Computed values

r²SCAN predicts that monoclinic Nd(SO4)(OH) (space group P21/c) has a H-site V_zz of 4.07 ×10²¹ V/m², an asymmetry parameter of the electric field gradient at H of 0.02, a magnitude of C_Q(H) of 0.282 MHz, a highest zero-field quadrupole resonance frequency of the H nuclei of 0.213 MHz, a S-site V_zz of 1.65 ×10²¹ V/m² and an asymmetry parameter of the electric field gradient at S of 0.51. r²SCAN predicts that tetragonal BaMnGa2Ge (space group P4/mmm) has a Ba-site V_zz of 0.46 ×10²¹ V/m², an asymmetry parameter of the electric field gradient at Ba of 0.00, a magnitude of C_Q(Ba) of 2.65 MHz, a highest zero-field quadrupole resonance frequency of the Ba nuclei of 1.32 MHz, a Mn-site V_zz of 1.02 ×10²¹ V/m² and an asymmetry parameter of the electric field gradient at Mn of 0.00.